First-principles data

According to HSEsol, K2Li2HfTiN4 in I-42m (remark: doubtful: it includes the strain energy of another functional's geometry) has an E_mix (ref. KLiTiN2 and KLiHfN2, both P-4m2) of 4.686 meV per atom.